Computed values

Task: estimate the r²SCAN+rVV10 result for intermetallic PdIn (P6/mmm).
Answer: transport spin polarisation P_t (negative for minority spin) 0.00 %, root mean square Fermi velocity 7.80 10⁵ m/s, smallest principal plasma frequency 3.49 eV, electron mean free path–resistivity product λρ_0 13.8 10⁻¹⁶ Ω m², resistivity × electron MFP, best axis 6.8 10⁻¹⁶ Ω m² and ρλ along the worst axis 28.0 10⁻¹⁶ Ω m²

Task: estimate the GGA-PBEsol result for intermetallic Ta13Nb2 (P42/mnm).
Answer: calculated density 15.54 g/cm³, energy above the convex hull of competing phases 25 meV/atom and density of states at the Fermi level 0.89 per eV per atom